Q: What does PBE+D3(BJ) give for ordered W₀.₇₅Mo₀.₂₅S₂ in #187 (+1% uniaxial strain along [1-100])?
A: The energy relative to the unstrained cell is 1.248 meV/atom and the uniaxial stress, positive in tension is 2.282 GPa.

Task: estimate the GGA-PBEsol result for SnSi₅Ge₆ in #8 (-0.5% uniaxial strain along [010]).
Answer: energy relative to the unstrained cell 0.244 meV/atom and uniaxial stress, positive in tension -0.661 GPa

Q: What does GGA-PBEsol give for B20 MnSi in P213 (-2.4% biaxial strain in the (001) plane) (remark: doubtful)?
A: The energy relative to the unstrained cell is 20.11 meV/atom.

Q: What does LDA give for Nb₃MoSe₈ in #25 (+3% biaxial strain in the (010) plane) (remark: doubtful: it includes the strain energy of another functional's geometry)?
A: The energy relative to the unstrained cell is 42.87 meV/atom.

Q: What does GGA-PBEsol give for AlCu in #166 (-3% biaxial strain in the (0001) plane, other dimensions held) (remark: doubtful)?
A: The energy relative to the unstrained cell is 23.13 meV/atom.

Task: estimate the PET-OMAD-S (machine-learned potential) result for a sheet of molybdenum disulphide (+3% uniaxial strain along a shortest lattice vector, other dimensions held).
Answer: energy relative to the unstrained cell 9.696 meV/atom and uniaxial stress, positive in tension 3.565 N/m

Q: What does r2SCAN+D3(BJ) give for LiCuBr₂ in #115 (-0.75% biaxial strain in the (001) plane)?
A: The energy relative to the unstrained cell is 0.199 meV/atom and the mean in-plane stress, positive in tension is -0.179 GPa.

Task: estimate the GGA-PBEsol result for Si₃GeSn₂ in #44 (+0.5% biaxial strain in the (001) plane).
Answer: energy relative to the unstrained cell 0.402 meV/atom and mean in-plane stress, positive in tension 0.557 GPa

Q: What does PET-OMAD-S (machine-learned potential) give for ordered Ta₀.₅Nb₀.₅N in #174 (+2% uniaxial strain along [0001])?
A: The energy relative to the unstrained cell is 7.036 meV/atom and the uniaxial stress, positive in tension is 9.967 GPa.

Q: What does PET-MAD-S 1.6 (machine-learned potential) give for FeB-type titanium monosilicide (+3% uniaxial strain along [100])?
A: The energy relative to the unstrained cell is 7.027 meV/atom and the uniaxial stress, positive in tension is 5.099 GPa.

Task: estimate the PET-OMat-S (machine-learned potential) result for zeta′-Au₅Sn (-1.5% uniaxial strain along [1-100]).
Answer: energy relative to the unstrained cell 0.376 meV/atom and uniaxial stress, positive in tension -0.474 GPa

Q: What does PET-MAD-S 1.6+D3(BJ) (machine-learned potential) give for Cd₂Hg₂SeTe₃ in #160 (+1.5% biaxial strain in the (0001) plane)?
A: The energy relative to the unstrained cell is 3.215 meV/atom and the mean in-plane stress, positive in tension is 1.012 GPa.